Calculated properties

Q: What does PBE give for tetragonal Ti3V2Ir2Si (P-4m2)?
A: The formation energy is -0.6 eV atom⁻¹.